We ran hybrid DFT (HSE06) on the (Si_Ga + Oᵢ) complex in InGaZnO₄ in No. 10 (Ga and Zn ordered in rows, charge 0, spin 1/2, about C1 symmetry, nucleus: O with 1 Si at 1.70 Å and 1 Zn at 1.93 Å, part of the defect and with the most spin) (remark: this charge is never the stable one) and found that its principal ¹⁷O hyperfine value (smallest in size) is 35.8 MHz, its principal ¹⁷O hyperfine value (middle in size) is 36.2 MHz, its principal ¹⁷O hyperfine value (largest in size) is -226 MHz and its core-polarization part of the isotropic ¹⁷O hyperfine coupling is 74.7 MHz.
When an O atom (in C5HF6O2; bonded to C, and to Hf of the surface; one of 2 alike) of reacted hexafluoroacetylacetone (enol) (split into C5HF6O2 (on Hf) and H (on O)) on hydroxyl-covered monoclinic HfO₂(-111) with OH densities of 2.3 nm⁻² (terminal) and 2.3 nm⁻² (bridging) (coverage 0.76 per nm²) is calculated with r²SCAN+rVV10 (remark: other products may be lower), the bond length O-C is 1.24 Å, the bond length O-Hf (to the surface) is 2.20 Å and the height above the adsorbate-free surface's top heavy atom is 0.4 Å.
We ran transition-state theory on r²SCAN+rVV10 on the reaction Zr(NMe2)4 → C8H23N4Zr* + H* (by C-H scission, on the surface's metal atoms; Zr(NMe2)4 = tetrakis(dimethylamido)zirconium) on clean TiN (100) facet (1.16 nm² cell, gas at 10 Pa) (remark: this method missed its lab check on sticking probabilities; assumes that the H is carried off; crowded by its periodic images) and found that its log10 of the net rate per site in s⁻¹, ignoring competing reactions (150 °C) is 3.4, its log10 of the net rate per site in s⁻¹, ignoring competing reactions (250 °C) is 4.1, its log10 of the net rate per site in s⁻¹, ignoring competing reactions (350 °C) is 4.1 and its log10 of the net rate per site in s⁻¹, ignoring competing reactions (450 °C) is 4.1.
When Al/Ni-terminated NiAl(110) with one Al atom 2.1 Å below the surface replaced by Ru is calculated with r²SCAN+rVV10 on rescaled rev-vdW-DF2 geometries (remark: the same calculation in rev-vdW-DF2 missed its lab check on pure metals), the substitution energy (Ru taken from solid Ru, Al returned to solid Al) is 2.10 eV and the segregation energy (from the like site 4.2 Å deep, negative if this site is favored) is -0.16 eV.
We ran RPBE//r²SCAN+rVV10 on the reaction MoF6 → MoF5* + F* on Cu (111), bare (0.88 nm² cell) (remark: not checked against measurements) and found that its reaction energy (from the separated reactants to the adsorbed products) is 1.56 eV.
We ran r²SCAN+rVV10//rev-vdW-DF2 on MoI₂* → MoI* + I* on Mo(110) precovered with 10.7 N/nm² (1.12 nm² cell) (remark: the same calculation in rev-vdW-DF2 missed its lab check on clean surfaces' barriers; the layer rearranges into a lower form than its reference; the surface itself rearranges; the layer has a lower arrangement that the search missed; the barrier may be too high, as the path starts above the reactants' lowest state; the layer rearranges into a higher form than its reference, and a lower one may exist) and found that its reverse activation barrier from the separately adsorbed products is 1.47 eV.
We ran r²SCAN+rVV10 on SiH2(NHtBu)2 adsorbed on bare InP(110) (coverage 0.68 per nm², intact) and found that its shortest bond from adsorbate N to surface In is 2.44 Å, its largest change in Si-N bond length on adsorption is 0.080 Å, its largest change in C-N bond length on adsorption is 0.056 Å and its largest change in N-H bond length on adsorption is 0.015 Å.
We ran r²SCAN on r²SCAN+rVV10 geometries on a C atom (in C2H6Ga; bonded to 3 H and Ga; one of 2 alike) of reacted GaMe3 (split into C2H6Ga (on Si) and CH3 (on Si)) on bare Si(100) slab with p(2×2) dimer buckling (coverage 0.85 per nm²) (remark: other products may be lower) and found that its Bader charge of C (ground state) is -0.38 e, its Bader charge of C (with the core hole, counting its charge) is -1.22 e, its adsorbate's gain of Bader electrons with the core hole (which overstates the charge transfer) is 0.37 and its range of the initial-state C 1s shifts over the like atoms (highest less lowest) is 0.09 eV.
When the reaction Si-CH3 + NH3 → Si-NH2 + CH4 of one molecule with one Si-CH3 bond in organosilicate glass (SiCOH) with one methyl group to each Si (modelled as Si22C22O33H66) (at one 1.85 Å bond picked as typical, with the attacked Si bonded to 3 O and 1 C, and the leaving C to 3 H and 1 Si at angles of 110°, 111° and 112° to the bond) is calculated with rev-vdW-DF2 on r²SCAN+rVV10 geometries (remark: the same calculation in r2SCAN+rVV10 missed its lab check on reaction energies; the glass is a bond-switching model), the reaction energy (from the free gas and the empty glass, with the by-product removed to the gas, negative if favourable) is -0.64 eV.
When Pb_Ga in CuAu-ordered Ga₀.₅Al₀.₅As in No. 115 (an ordered alloy) is calculated with hybrid DFT (HSE06) (remark: spin-orbit coupling matters here, and is left out; this method missed its lab check), the transition level above valence band (+1/0) is 1.36 eV, the transition level below conduction band (+1/0) is 0.48 eV, the transition level above valence band (0/-1) is 1.68 eV and the transition level below conduction band (0/-1) is 0.17 eV.
We ran ωB97M-V/C-PCM//B3LYP-D4 on the aqueous cleavage of the Zn-O bond of Zn(OH)(H2O)2-OSn(OH)3 (a cluster model of an oxide of In, Ga, Zn or Sn, such as IGZO or ITO) by acid hydrolysis with H3O⁺ (3 further explicit waters, etchant at 1 mol/L, hydrolysis) (remark: this method missed its lab check; includes the metal's uptake of water; the metal may hold too few waters; forms with a further bridge, which can be much lower, were left out) and found that its Gibbs energy of the transition state relative to the separated reactants (Zn-O breaks, 25 °C) is -107.9 kJ/mol and its Gibbs energy of the product complex relative to the separated reactants (25 °C) is -111.8 kJ/mol.
When H₂ on the (111) surface of iridium precovered with 1.9 CH₂CHCH₂ species per nm² (1.03 nm² cell) is calculated with r²SCAN+rVV10//rev-vdW-DF2 (remark: the same calculation in rev-vdW-DF2 missed its lab check on clean surfaces), the adsorption energy (negative if bound) is -0.08 eV and the change in adsorption energy from the clean surface (positive if weaker) is -0.03 eV.
We ran harmonic transition-state theory on r²SCAN+rVV10//rev-vdW-DF2 on protonation of adsorbed acac by N₂H₄* to form Hacac* and NH₂NH* on Rh(111) (Hacac: acetylacetone (enol), acac: acetylacetonate) (remark: the same calculation in rev-vdW-DF2 missed its lab check on barriers; a lower minimum lies just before the saddle; the slab's lower magnetic state isn't used) and found that its log10 of the forward rate constant in s⁻¹ (200 °C, per site at unit coverages) is 10.3, its log10 of the forward rate constant in s⁻¹ (300 °C, per site at unit coverages) is 10.6 and its log10 of the forward rate constant in s⁻¹ (400 °C, per site at unit coverages) is 10.8.
When the reaction SiH2* → SiH* + H* on Si-terminated ZrSi2(021) (axes c < a < b) is calculated with optB88-vdW//rev-vdW-DF2 (remark: not checked against measurements), the reaction energy (each species adsorbed separately) is -0.46 eV.
When Sb on N's site in beta-Si3N4 in P63/m (on the N site with 3 Si neighbours at a mean 1.74 Å, net spin 0 μB at charge +4 and 1 μB at charge +3) is calculated with hybrid DFT (HSE06) (remark: it has rearranged away from the named sites; an unsure charge correction; such values missed their lab check), the emission width at 0 K (electron capture at charge +4) is 0.49 eV.
We ran r²SCAN+rVV10 on F₂ on bare θ-phase TaN(0001) terminating in Ta (coverage 1.12 per nm², reacted: split into 2 × F (on Ta), 1 F-F bond opened) (remark: the surface is metastable, as it has a lower form) and found that its net Bader charge on the adsorbate's original atoms is -1.53 e and its work function change on adsorption is -0.23 eV.
When the gas-phase reaction Cu(hfac)2 + H2 → CuH(hfac) + Hhfac (hfac: hexafluoroacetylacetonato) is calculated with ωB97M(2)//PBE0-D3(BJ) (remark: not checked against measurements; the saddle lies below the separated products; oxidative addition wasn't searched), the activation enthalpy at 298 K (one step, from separated reactants) is 131.7 kJ/mol.
We ran ωB97M-V/SMD//B3LYP-D4 on Ge–H bond cleavage in Ge(OH)₃-H by F⁻ in aqueous solution (3 further explicit waters, etchant at 1 mol/L, associative path) (remark: this method missed its lab check) and found that its Gibbs energy of the product complex relative to the separated reactants (25 °C) is -3.5 kJ/mol.
When H replacing O at the 180° (21-30) DW in wurtzite-phase ZnO (an IDB* with a kink every 2½ cells, whose step moves those kinks, charge +1, one defect per 89 Å² of wall) is calculated with LDA on r²SCAN+rVV10 geometries (remark: not checked against measurements; uncorrected for its images' field, which can attract the wall), the binding energy to the wall (positive if they attract) is 0.258 eV and the size of its energy difference between the two domains is 0.001 eV.
When Mo on Si's site in GeSi3 in P-4m2 (an ordered alloy, on the 1c site with 4 Si neighbours at a mean 2.36 Å) is calculated with DD-RSH-CAM (remark: a charge may not be stable; this method missed its lab check), the highest stable charge is 0.00 e and the lowest stable charge is -1 e.
We ran ωB97M-V//ωB97X-D3(BJ) on gaseous GaBr3(SMe2) (name: tribromo(dimethyl sulfide)gallium) and found that its Br 4p share of the extra electron's orbital in the fragmented anion is 40 %, its Ga 4s share of the extra electron's orbital in the fragmented anion is 34 %, its Ga 4p share of the extra electron's orbital in the fragmented anion is 19 %, its share of the extra electron's orbital in the fragmented anion that lies outside the free atoms' occupied shells is 7 % and its root-mean-square radius of the extra electron's orbital in the fragmented anion is 2.2 Å.
When the reaction Hf* + F* + CH3OH(g) → Hf(OCH3)* + HF(g) at a top Hf atom (originally bonded to 6 F) on a-HfF₄ (1.39 nm² cell) is calculated with ωB97M-V//r²SCAN+rVV10 (remark: not checked against measurements; one site of one small amorphous model), the reaction energy of the ligand's uptake is 0.01 eV.
We ran r²SCAN+rVV10 on the reaction HfCp2Me2 → Hf(C5H5)2Me* + Me* (HfCp2Me2 = bis(cyclopentadienyl)dimethylhafnium) at a full inhibitor layer of (dimethylamino)trimethylsilane (bound by SiMe3(NMe2) → SiC5H14N* + ½ H2; 2.0 per nm²) on W (110), bare (1.48 nm² cell) (remark: not checked against measurements; a product has no bond to the surface, and might desorb; the inhibitors move aside, over an unknown barrier) and found that its reaction energy (from the separated reactants to the adsorbed products) is -0.04 eV.
When Oᵢ in IrSi in No. 62 (most stable site, O taken from H2O with release of H2) is calculated with PBEsol on rescaled r²SCAN geometries (remark: not checked against measurements), the solution energy (without zero-point energy) is 2.74 eV and the solution energy (with zero-point energy from r2SCAN) is 2.55 eV.